DFT results

r²SCAN run on YIn7P8 (space group F-43m) finished: magnetization M = 0.00 μB per atom